Simulation summary

Within HSE06 on r²SCAN geometries, a Zn atom (bonded to 4 O at 1.96 to 2.05 Å) in amorphous indium gallium zinc oxide with an atomic ratio of In:Ga:Zn = 5:1:6 (quenched structure 7, no defects) (remark: such values missed their lab check; a learned potential made the glass) is found to have a nuclear quadrupole coupling constant C_Q of ⁶⁷Zn of 23.6 MHz. The band of the bend of OH bonded to two Zn (mixed with the bend of OH bonded to Ga; the higher in wavenumber of 2 such; one mode per cell) at the reacting site after the step O-H* + AlMe3 → O-AlMe2* + CH4 on a-InGaZnO4 terminated by OH at an areal density of 6.9 nm⁻² (1.2 nm² surface cell) was studied in PBEsol (remark: such values missed their lab check in r2SCAN+rVV10; one small patch, and a learned potential made the glass; the product may have lower forms), where its harmonic frequency equals 884 cm-1. SiH3SiHSiH3 on Ru/Si-terminated CsCl-type RuSi(110) precovered with 12.3 F atoms per square nanometre (supercell area of 0.97 nm²) was studied in rev-vdW-DF2 (remark: the surface itself rearranges; the layer rearranges into a lower form than its reference; an adsorbed state may be short-lived; the layer has a lower arrangement that the search missed; may include a further rebuilding of the surface), where its net Bader charge of the adsorbate equals 0.41 e, its work-function difference between the surface with and without the adsorbate equals -0.67 eV and its highest-frequency harmonic mode of the adsorbate equals 2203 cm-1. a shorted PbTiO3 FeCAP (P4mm phase, (001) orientation) with RuO2-terminated SrRuO3(001) on both sides (17 cation planes, PbO termination, cubic perovskite SrRuO3 electrodes adopting the film's in-plane lattice, abrupt single-domain model, Ca occupying all terminal cation sites at the top interface) was studied in LDA on r²SCAN+rVV10 geometries (remark: not checked against measurements), where its areal energy difference ΔE/A (polarised up minus polarised down) equals -0.11 J/m². Within PBEsol on r²SCAN+rVV10 geometries, a substrate-free HfO2 film 6 cation layers thick, cut parallel to the (001) plane of the antipolar Pbca crystal (Miller indices referred to a 10.0 × 5.2 × 5.0 Å cell, NH substituted for O, 2 per 52 Å² surface cell on each side) (remark: not checked against measurements; the bare film is only metastable) is found to have a ΔE_rxn of the bare slab with NH3, evolving H2O, per O exchanged for NH (negative if exothermic) of 0.549 eV. The Ge_Si–Ge_Si center in 4H-SiC (4H polytype, charge 0, on the Si site with 4 C at 1.89 to 1.90 Å, atom: C with 2 Si at 1.86 to 1.87 Å and 2 Ge at 1.94 to 1.95 Å, 1.9 Å from the defect) was studied in HSE06 ΔSCF on r²SCAN geometries (remark: such values missed their lab check), where its C 1s core-level shift relative to the same site in the perfect crystal equals 0.07 eV and its C 1s core-level binding energy shift relative to the average over C sites in the perfect crystal equals 0.10 eV. The reaction Si-O + H2 → Si-H + H-O of one molecule with one Si-O bond in amorphous ZrSiO4 (at one 1.65 Å bond picked as typical, with the attacked Si bonded to 4 O, and the leaving O to 1 Si and 2 Zr at angles of 98° and 139° to the bond, at the transition state) was studied in r²SCAN+rVV10 (remark: a learned potential made the glass; the attacked bond doesn't fully break), where its QTAIM charge of the attacked Si center equals 3.18 e, its net Bader charge on the departing O equals -1.38 e, its Bader charge on the attacking H atom of the molecule equals -0.53 e and its partial charge (Bader) on the transferred H equals 0.44 e. Within RPBE//rev-vdW-DF2, loss of SiH3 from adsorbed Si3H8, giving SiH3SiH2* and SiH3*, on Si-terminated TaSi2(10-12) already carrying 3.9 N(CH3)2 per nm² (supercell area of 1.53 nm²) (remark: an adsorbed state may be short-lived; it may split as it lands; the surface itself rearranges; the layer rearranges into a higher form than its reference, and a lower one may exist; only an estimate, as no saddle converged; the reactant is unbound in this method, so this means little) is found to have an activation energy from the adsorbed reactant of 2.24 eV. the dissociation of adsorbed H2 into 2 adsorbed H on Al-terminated RuAl(100) precovered with I at 5.6 atoms/nm² (supercell area of 1.07 nm²) was studied in r²SCAN+rVV10//rev-vdW-DF2 (remark: not checked against measurements; a stray imaginary mode, so a lower structure may lie near), where its ΔE_rxn (species adsorbed separately) equals -0.61 eV. A Zn atom (bonded to 3 O and 1 H; to 4 O without the defect; 1.67 Å from the defect) at interstitial H (charge -1; as H on metal; nearest metals Zn at 1.6 Å, Zn at 1.7 Å, Ga at 2.8 Å, Ga at 3.3 Å and Zn at 3.4 Å) in amorphous Ga-Zn mixed oxide with a molar Ga-to-Zn ratio of 1:1 was studied in r²SCAN (remark: not checked against measurements; a learned potential made the glass; usually not the lowest form at this charge; includes a lasting rearrangement of the glass; without the cell's charged background, about 0.2 eV higher per unit of positive charge; with the core hole its sign may differ), where its Zn 1s binding energy shift in the initial-state approximation, relative to the Zn mean in the pristine film equals 0.79 eV and its Zn 1s binding energy shift without final-state effects, relative to the same atom in the absence of the defect equals -0.27 eV. An ordered monolayer of the carboxylic acid C11H5F17O2 (R-COOH → RCOO* + ½ H2, R = 1H,1H,2H,2H-perfluorodecyl) on bare Ag(111) (3.47 molecules per nm², 1 per cell) was studied in BEEF-vdW on rev-vdW-DF2 geometries (remark: this kind of calculation missed its lab check; such changes were mostly too negative), where its ΔΦ equals 1.72 eV. Within RPBE-D3//r²SCAN+rVV10, SiH3(NiPr2) on an isolated monolayer of WS2 (molecularly adsorbed at 0.72 per nm²) (remark: not checked against measurements) is found to have an E_slab+ads − E_slab − E_ads,free of -0.61 eV. Within HSE06 ΔSCF on r²SCAN+rVV10 geometries, an N atom (in C4H12InN2; bonded to 2 C and In, and to Zn of the surface) of the adsorbed product of the step O-H* + In(NMe2)3 → O-In(NMe2)2* + HNMe2 on hydroxylated (0001) slab of wurtzite ZnO (bridging OH: 5.6 nm⁻²) (surface coverage 0.92 nm⁻²) (remark: not checked against measurements; the slab has an unscreened polarization field; the product may have lower forms) is found to have a core-level N 1s binding-energy shift (relative to N bonded to 2 C and In in gaseous In(NMe2)3) of -1.95 eV. the oxidative reaction between the HO2⁻ ion and the Si–H bond of SiH(SiH3)2–H (a molecular model of silicon) in aqueous medium (2 extra explicit H2O, [etchant] = 1 M, multistep oxidation pathway) was studied in ωB97M-V/SMD//B3LYP-D4 (remark: this method missed its lab check; probably too high, as this functional overestimates saddles with a long O-O bond), where its ΔG‡(25 °C, largest rise from reactants or any earlier minimum) equals 87.5 kJ mol⁻¹, its log10(k_Eyring/s⁻¹) per bond at 25 °C with 1 mol/L etchant equals -2.5 and its common logarithm of the per-bond second-order rate constant k_2 in L mol⁻¹ s⁻¹ (Eyring theory, 25 °C, infinite dilution) equals -2.5. Within LAK on r²SCAN geometries, GaAlAs2 (P-4m2) with C on 6.25% of the Al sites (6.8×10²⁰ cm⁻³) (ordered alloy, periodic array of neutral dopants, at the undoped r2SCAN lattice, no spin-orbit coupling) (remark: not checked against measurements) is found to have a theoretical mean height above the valence band edge of the minority-spin impurity band in the forbidden gap of 1.59 eV, a theoretical minority-spin in-gap impurity band minimum (energy above the VBM) of 1.25 eV, a theoretical minority-spin in-gap impurity band maximum above the valence band edge of 1.70 eV, a fractional occupancy of the in-gap impurity band in the minority-spin channel of 2 %, a degree of localisation on C of the minority-spin impurity band in the gap of 20 % and a contribution from the neighbours of C to the impurity band in the band gap (minority spin) of 35 %. Within optB88-vdW//rev-vdW-DF2, SiH2I2* → SiHI2* + H* on Br-precovered, Si-terminated Mo3Si(110) (7.4 Br/nm²) (supercell area of 1.35 nm²) (remark: the same calculation in rev-vdW-DF2 missed its lab check on clean surfaces' barriers; the layer rearranges into a higher form than its reference, and a lower one may exist; any barrier to entering the layer is left out; only an estimate, as no saddle converged) is found to have an E_TS relative to the gas-phase reactant of 0.59 eV.